1. H-covered InN(0001)-(2×2) surface with N adatoms, reaction B(C2H5)3(g) + H* → B(C2H5)2* + C2H6(g) (exchange with a surface group; the molecule's C atom bonds to the surface group's H atom, and the rest of the molecule stays on the surface) at a surface N adatom, A = 1.30 nm² per surface cell: r2SCAN+rVV10 R(C-H) in the transition-state geometry, new bond 1.43 Å, TS bond length of the B–C bond that is cleaved 1.86 Å, TS bond length of the N–H bond that is cleaved 1.31 Å, lower bound on ν<sub>imag</sub> at the transition state 1261 1/cm
2. otherwise clean GaAs(110) surface, reaction CH3* + H* → CH4(g) (recombinative desorption) at two bonded surface atoms (Ga-CH3 and Sb-H), A = 1.35 nm² per surface cell: r2SCAN+rVV10 R(C-H) in the transition-state geometry, new bond 1.61 Å, TS bond length of the Ga–C bond that is cleaved 2.13 Å, TS bond length of the Sb–H bond that is cleaved 2.03 Å, lower bound on ν<sub>imag</sub> at the transition state 1075 1/cm